Crystal; Symmetry; Case; Method; Remark; Result
amorphous Si2N2O with 1.7 NH2, 3.4 OH and 3.4 NH per nm²; -; "O atom (in C5HF6O2, which has no bond to the surface; bonded to C; accepting an H bond from O; one of 2 alike) of reacted hexafluoroacetylacetone (enol) (split into C5HF6O2 (with no bond to the surface) and H (on N)), coverage 0.85 per nm²"; r2SCAN+rVV10; "one small patch, and a learned potential made the glass; the surface is metastable, as it has a lower form; other products may be lower"; "bond length O-C 1.24 Å; hydrogen-bond length from H to its acceptor (accepted from O) 1.96 Å; height above the adsorbate-free surface's top heavy atom 0.2 Å"
α-quartz SiO2; P3221; P on Si's site, in its lowest form at each charge; HSE06; not checked against measurements; "relaxation volume (charge +1, Fermi level at the valence band top) -13.5 Å³; relaxation volume (charge +1, Fermi level at the conduction band bottom) 3.3 Å³; slope of the formation energy with tensile biaxial strain in the (001) plane (charge +1, Fermi level at the valence band top) 54 meV/%; slope of the formation energy with tensile strain under uniaxial stress along [100] (charge +1, Fermi level at the valence band top, minimum over orientations) 14 meV/%; slope of the formation energy with tensile strain under uniaxial stress along [100] (charge +1, Fermi level at the valence band top, maximum over orientations) 32 meV/%"
zincblende CdS; F-43m, No. 216; As dopant on a Cd site (As_Cd); DD-RSH-CAM; -; "transition level above valence band (+3/+1) 0.83 eV; transition level below conduction band (+3/+1) 1.85 eV"
ZrO2 (monoclinic, P21/c); -; clamped to the polar phase's (001) plane at -1% biaxial strain, in its own lowest orientation; r2SCAN+rVV10; -; "density 5.953 g/cm³; effective polar phonon frequency 360 cm-1"
BaPt2Ga2; P21/c, No. 14; r2SCAN structure, axes b < c < a; HSE06; -; mean Fermi velocity 4.61 ×10⁵ m/s
low-density amorphous structure of InGaZnO4 at 4.75 grams per cubic centimetre; -; "O atom (bonded to 3 Ga; 2.81 Å from the defect) at an O vacancy (charge 0; the missing O was bonded to 1 Ga and 2 Zn; nearest metals Ga at 1.5 Å, Zn at 1.7 Å, Zn at 2.8 Å, In at 3.1 Å and Ga at 3.6 Å)"; r2SCAN; "not checked against measurements; a learned potential made the glass; with the core hole its sign may differ"; "initial-state O 1s binding-energy shift (relative to its element's mean in the defect-free film) 0.13 eV; initial-state O 1s binding-energy shift (relative to the same atom without the defect) -0.20 eV"
Al(C2H5)Cl2 on Al/Rh-terminated RhAl(110); -; -; rev-vdW-DF2; -; "zero-point energy change on adsorption 0 eV; net Bader charge on the adsorbate -0.06 e; work function change on adsorption (one adsorbate per 1.01 nm²) -0.08 eV; highest harmonic wavenumber of the adsorbate 2977 cm-1"
clean Si0.25Ge0.75(001)-(2×1) surface of a layer commensurate with the silicon lattice (−3.0% in-plane strain); -; reaction SiH3CH3(g) → SiH2CH3* + H* (dissociative adsorption) at the two atoms of one dimer (bare Si and bare Si), 2.36 nm² cell; rev-vdW-DF2//r2SCAN+rVV10; "not checked against measurements; one random arrangement of the alloy"; "adsorption energy before reaction (negative if bound) -0.42 eV; reaction energy (from the separated reactants to the product) -1.95 eV"
Ca4Ni4Ge3; Cmcm, No. 63; r2SCAN structure, axes a < b < c; r2SCAN; -; ballistic conductance per area (across the (111) plane) 0.476 ×10¹⁵ S/m²
H-Ge(111) surface with each top Ge atom singly terminated; -; "etch step (*Ge)GeF3 + HF(g) → *GeH + GeF4(g) (HF breaking the last Ge-Ge back bond; once the site has reacted with 2 HF), 1.25 nm² cell"; HSE06-D3(BJ)//r2SCAN+rVV10; "its k-points omit Γ, so the gap may be too wide; may include the relief of strain in an etched pit; other bonds change too; the product probably lies well above its usual form"; "calculated gap of the thin slab with its surface states (after the step, with any gaseous product gone) 1.79 eV; highest occupied level of the slab (after the step, with any gaseous product gone, relative to vacuum) -4.84 eV; lowest unoccupied level of the slab (after the step, with any gaseous product gone, relative to vacuum) -3.05 eV"
C2H6 adsorbed on Ru(0001), with a quarter layer of O in hcp hollows (2×2); -; coverage 0.99 per nm², intact; r2SCAN+rVV10; not checked against measurements; adsorption energy (negative if bound) -0.53 eV
w-AlN:B with B at 8.33% of cation sites; -; stress-free, one quasi-random Al44B4N48 cell, lowest unconstrained path found for polarization reversal in 48 formula units; HSE06 on r2SCAN+rVV10 geometries; -; calculated band gap (at the transition state) 5.22 eV
amorphous Ga-Zn oxide (Ga:Zn = 2:1); -; "O atom (bonded to 2 Ga and 1 Zn; 3.53 Å from the defect) at interstitial H (charge -1; as H on metal; nearest metals Ga at 1.6 Å, Ga at 2.1 Å, Ga at 2.9 Å, Zn at 3.1 Å and Zn at 3.2 Å)"; LAK on r2SCAN geometries; "such values missed their lab check; a learned potential made the glass; usually not the lowest form at this charge; includes a lasting rearrangement of the glass"; quadrupole coupling C_Q of ¹⁷O 3.55 MHz
vapor-phase conversion of TaBr5 and Al(C2H5)3 into Ta(C2H5)Br4 and Al(C2H5)2Br by exchange of ligands; -; -; ωB97X-D3(BJ); -; "reaction entropy at 298 K and 1 bar 9.9 J/(mol K); zero-point contribution to the reaction enthalpy 4.0 kJ/mol"
the fourth transition state in the aqueous cleavage of the Si-O bond of Si(OH)F2-OSiH3 (a cluster model of SiO2) by water (helped by H3PO4); -; "3 further explicit waters, etchant at 1 mol/L, associative path; at this point: Si-O breaks"; B3LYP-D4/C-PCM; -; "Si-O distance (bond to the leaving group) 2.217 Å; magnitude of the imaginary frequency 165 cm-1"
surface reaction CH3CH_ads → CH3_ads + CH_ads over Ni(111); -; -; rev-vdW-DF2; not checked against measurements; reaction energy (each species adsorbed separately) -0.06 eV
2×1-reconstructed Si(100) with both atoms of each dimer terminated by one H apiece; -; full inhibitor layer of acetic acid (bound by AcOH + H* → C2H3O2* + H2), 1.18 nm² cell, 6.8 molecules per nm²; HSE06-D3(BJ)//r2SCAN+rVV10; "r2SCAN+rVV10 missed its lab check on layers' densities and losses; this layer may not form"; "mean reaction energy per molecule -0.60 eV; reaction energy of putting back the most weakly held molecule -0.55 eV"
Ti-for-Al substitution at the (112)[1-10] symmetric tilt grain boundary in the θ phase CuAl2; -; substituting for Al 0.9 Å from the boundary plane, one solute atom per 0.83 nm²; r2SCAN; not checked against measurements; segregation energy from a substitutional site in bulk CuAl2 (negative if bound) -0.44 eV
4H-SiC; -; H–As defect pair (H_i–As_Si), 4H polytype, charge 0, Cs symmetry, atom: the defect's H, with 3 Si, 1 As and 3 C as neighbours; r2SCAN; -; "single-atom (Einstein) wavenumber (stiffest axis, with all other atoms held) 1465 cm-1; single-atom (Einstein) wavenumber (middle axis, with all other atoms held) 1429 cm-1; single-atom (Einstein) wavenumber (softest axis, with all other atoms held) 1402 cm-1"
ion-pair process e⁻ + Ru(CO)3(NH3) → [Ru(CO)3]⁻ + [NH3]⁺ + e⁻ (gas phase); -; -; ωB97M-V//ωB97X-D3(BJ); not checked against measurements; thermochemical threshold energy at 0 K 9.92 eV
a free-standing (001) film of 6 cation layers cut from θ (C2/m) Al2O3; -; indexed on a 11.8 × 2.9 × 5.6 Å cell, 2×1 cell, with 5 H2O taken up on each face per 34 Å² cell; LDA on r2SCAN+rVV10 geometries; "not checked against measurements; some molecules are loosely bound and turn easily; sensitive to the arrangement of H"; magnitude of the difference between its faces' vacuum levels 0.01 eV
solid Ti(C7H7)(C5H4Me) (C7H7 has SMILES C1=CC=C[CH-]C=C1); -; molecular crystal, space group P21/c, 4 formula units per primitive cell, hypothetical packing copied from the Zr analogue; rev-vdW-DF2; "this method missed its lab check on differences between like compounds; melting and decomposition are ignored; this method overstates metal-organics' vapor pressures, on average over tenfold; a very soft mode may overstate the entropy and pressure; this functional's sublimation energies depend on the pseudopotentials"; "log10 of the vapor pressure in Pa (25 °C) -1.7; log10 of the vapor pressure in Pa (50 °C) -0.4; log10 of the vapor pressure in Pa (100 °C) 1.8; log10 of the vapor pressure in Pa (150 °C) 3.4; sublimation temperature at a vapor pressure of 1 Torr 384 K"
2H-WSe2; P63/mmc, No. 194; Nb–N defect pair (Nb_W–N_Se), 2H polytype, at the measured lattice, charge 0, Cs symmetry, local vibrational mode: the 3rd highest of 3; RPBE; -; harmonic wavenumber 548 cm-1
intermediate of the gas-phase ligand exchange MoCp(CO)2(NO) + AlCl3 → MoCl(CO)2(NO) + AlCpCl2; -; singlet, with both the old and the new bonds; PBE0-D3(BJ)//ωB97X-D3(BJ); not checked against measurements; enthalpy at 298 K relative to the separated reactants -30.4 kJ/mol